HSE06 run on MoN (P63/mmc), Pt substituting for Mo (site 2 of 2), 1 in 16 (remark: doubtful) finished: density of states within about 0.4 eV of the Fermi level = 0.301 states/eV per atom
PBEsol run on Hf3Co2Ni4Si6 (C2/m), Pt substituting for Ni (site 1 of 2), 1 in 12 finished: density of states within about 0.4 eV of the Fermi level = 0.612 states/eV per atom, spin polarisation near the Fermi level = -3.13 %, net spin moment of the cell = 3.524 μB, largest spin moment on one atom = 0.392 μB
vdW-DF3-opt2 run on Nb5Ru3 intermetallic (P4/mmm, tetragonal) finished: density of states within about 0.4 eV of the Fermi level = 1.144 states/eV per atom
HSE06 run on YCu4Ga intermetallic (Cmmm, orthorhombic), V_{Y}^{0}, supercell size: 36 atoms finished: density of states within about 0.4 eV of the Fermi level = 0.375 states/eV per atom
BEEF-vdW run on In5Te2SeS2 (C2/m), neutral Se-on-Te antisite, 30-atom cell finished: density of states within about 0.4 eV of the Fermi level = 0.388 states/eV per atom
PBEsol run on Y5ZrSb6 (yttrium zirconium antimonide) (C2/m, monoclinic), V_{Y}^{0} (site 1 of 3), supercell size: 36 atoms finished: density of states within about 0.4 eV of the Fermi level = 0.264 states/eV per atom
GFN1-xTB (tight binding) run on Si11C (P-4m2), neutral C vacancy, 48-atom cell finished: density of states within about 0.4 eV of the Fermi level = 0.136 states/eV per atom
PBEsol run on quadruple perovskite Cu3O12V4Y, v_{Cu}^{0}, supercell size: 40 atoms finished: density of states within about 0.4 eV of the Fermi level = 0.364 states/eV per atom, spin polarisation near the Fermi level = 12.85 %, net spin moment of the cell = 1.006 μB, largest spin moment on one atom = 0.175 μB
LDA run on CSi3 (P-6m2, hexagonal) finished: density of states within about 0.4 eV of the Fermi level = 0.220 states/eV per atom
MS-PBEl run on thallium monotelluride (TlTe) (C2/c, monoclinic) (remark: doubtful) finished: density of states within about 0.4 eV of the Fermi level = 0.314 states/eV per atom
PBEsol run on Au5Cu4Al intermetallic (P4/mmm, tetragonal), Cd_{Au} (next to 2 Au and 8 Cu), 1 out of 20 finished: density of states within about 0.4 eV of the Fermi level = 0.293 states/eV per atom
BEEF-vdW run on BaCuSnSb (barium copper tin antimonide) (P21/m, monoclinic) finished: density of states within about 0.4 eV of the Fermi level = 0.415 states/eV per atom
r²SCAN run on Sr7Ag3 (P63mc), In substituting for Ag, 1 in 12 finished: density of states within about 0.4 eV of the Fermi level = 0.864 states/eV per atom
PBEsol run on Au6Ge5In2Sn3Sr4 (Fmm2, orthorhombic) finished: density of states within about 0.4 eV of the Fermi level = 0.289 states/eV per atom, energy of mixing from Sr2InAu3Sn4 and Sr2InAu3Ge4 in the P-4m2 structure = 5.886 meV/atom
r²SCAN run on CrTi2ZrN4 (chromium titanium zirconium nitride) (P4/mmm, tetragonal), Ti_{Zr}^{0}, supercell size: 32 atoms finished: density of states within about 0.4 eV of the Fermi level = 0.406 states/eV per atom, spin polarisation near the Fermi level = 3.15 %, largest spin moment on one atom = 2.697 μB
r²SCAN run on Se2Te3Y6 (C2/m, monoclinic), S_{Se}, 1 out of 6 finished: density of states within about 0.4 eV of the Fermi level = 0.568 states/eV per atom